Simulation summary

[r2SCAN] zinc-blende SiC (3C, F-43m) with 3.12% V substitution on the Si sublattice (1.5×10²¹ dopants/cm³), periodic array of neutral dopants, at the undoped r2SCAN lattice, site symmetry -42m, no spin-orbit coupling (remark: not checked against measurements; another form is close in energy, and other methods may prefer it): mean energy of the lowest majority-spin V d level in the conduction band above the valence band edge = 1.92 eV, low-energy edge of the first majority-spin vanadium d level in the conduction band, referenced to the valence band top = 1.83 eV, upper band edge of the lowest majority-channel V d state in the conduction band relative to the VBM = 1.98 eV, occupancy of the lowest majority-spin V d resonance in the conduction band = 0.0 %, share on V of the lowest majority-spin V d level in the conduction band = 83 %